Simulation summary

We ran PBEsol ΔSCF on r2SCAN+rVV10 geometries on a surface W atom (bonded to 10 W, and to Si and I of the adsorbate; 0.1 Å above the adsorbate-free surface's top heavy atom; one of 2 alike) beside reacted SiH2I2 (split into SiH2 (on W) and 2 × I (on W)) on bare W(110) slab (adsorbed at a surface density of 0.88 × 10¹⁴ per cm²) (remark: its lab check passed, but had no case like this; other products may be lower) and found that its core-level W 4f7/2 binding energy (from the Fermi level, calibrated to one measured line) is 31.26 eV and its core-level W 4f7/2 binding-energy shift (relative to the substrate's own line) is -0.13 eV.